DFT results

* amorphous Ga-Zn oxide (Ga:Zn = 1:2), O atom (bonded to 1 Ga and 3 Zn; 3.24 Å from the defect) at interstitial H (charge +1; as a hydroxyl; nearest metals Ga at 2.2 Å, Ga at 2.4 Å, Zn at 2.5 Å, Zn at 2.7 Å and Zn at 2.9 Å): r2SCAN (remark: not checked against measurements; a learned potential made the glass; without the cell's charged background, about 0.2 eV higher per unit of positive charge; with the core hole its sign may differ) initial-state O 1s binding-energy shift (relative to its element's mean in the defect-free film) 0.31 eV, initial-state O 1s binding-energy shift (relative to the same atom without the defect) 0.22 eV
* α-cristobalite SiO2(101) with 4.9 single silanols per nm², band of the Hf-O stretch of OH bonded to Hf (mixed with the bend of OH bonded to Hf; one mode per cell) at the reacting site before the step O-HfCl(OH)2* + H2O → O-Hf(OH)3* + HCl (earlier: HfCl4 binds at O-H and loses Cl as HCl, then H2O replaces the grafted group's Cl with OH, releasing HCl (twice)), 1.6 nm² cell: PBEsol mean length of the stretching bonds 1.976 Å
* fluorinated wurtzite ZnO(10-10), with 11.9 F per nm², Cl atom (in ClH2Si; bonded to Si) of reacted SiH2Cl2 (split into ClFH2Si (with F from the slab, with no bond to the surface) and Cl (on Zn)), coverage 0.75 per nm²: r2SCAN on r2SCAN+rVV10 geometries (remark: the surface is metastable, as it has a lower form; other products may be lower) Bader charge of Cl (ground state) -0.74 e, Bader charge of Cl (with the core hole, counting its charge) 0.06 e, adsorbate's gain of Bader electrons with the core hole (which overstates the charge transfer) 0.11
* short-circuited IrO2(100)/Hf0.5Zr0.5O2(001)/IrO2(100) capacitor with a polar Pca2_1 film and O-terminated electrodes, 8 cation planes thick, ordered alloy, rutile IrO2 strained to fit the film, abrupt single-domain model, polarization counted from cubic fluorite, with 1/2 N added for each outermost cation at its top interface, polarized away from the top interface: r2SCAN+rVV10 (remark: not checked against measurements) mean out-of-plane polar cation-anion offset in the bulk 0.29 Å
* breaking of the Si–N bond in the SiCN model compound Si(CH3)(NH2)2-NHSiH3 by the HO2⁻ ion (its O–O bond remaining unbroken) under aqueous conditions, with 3 extra explicit water molecules and 1 M etchant, via an associative route: r2SCAN-D4/SMD//B3LYP-D4 (remark: this method missed its lab check) Gibbs energy of the reactant complex relative to the separated reactants (25 °C) 6.1 kJ/mol, Gibbs energy of the first transition state relative to the separated reactants (Si-O forms, 25 °C) 38.3 kJ/mol, Gibbs energy of the first intermediate relative to the separated reactants (adduct, 25 °C) 35.0 kJ/mol, Gibbs energy of the second transition state relative to the separated reactants (H transfer, 25 °C) 53.7 kJ/mol, Gibbs energy of the second intermediate relative to the separated reactants (adduct, 25 °C) 56.3 kJ/mol, Gibbs energy of the product complex relative to the separated reactants (25 °C) -24.4 kJ/mol
* 4H-silicon carbide, (Cl_C + F_i) complex, h configuration on the C sublattice, M(q = 0) = 0 μ_B, M(q = -1) = 1 μ_B, with the q = 0 state metastable: HSE06 mass-weighted displacement ΔQ between the charge states (0/-1) 1.57 amu^½ Å, largest displacement of an atom between the charge states (0/-1) 0.25 Å
* rock-salt BaO supercell with 2 of its 16 Ba atoms replaced by Ca, one quasi-random cell, stress-free, space group Fmmm, pseudocubic axes a ≤ b ≤ c, single domain at 0 K and fixed strain: r2SCAN+rVV10 with PBEsol's Born charges and ε∞ (remark: this method missed its lab check; a very soft mode makes the permittivity uncertain along one axis; functionals disagree on whether it's polar; its symmetry isn't settled) lowest principal static permittivity 426, middle principal static permittivity 456, lower bound on the highest principal static permittivity 260
* a 2-atom Fe cluster on Cu(100), lowest flat-lying form: r2SCAN+rVV10 shortest Fe-Fe distance within the cluster 2.36 Å, shortest distance to a surface Cu atom 2.40 Å, net Bader charge on the cluster 0.50 e, net Hirshfeld spin moment on the cluster 6.8 μB, adhesion energy against the free cluster frozen in this shape (positive if bound) 5.20 eV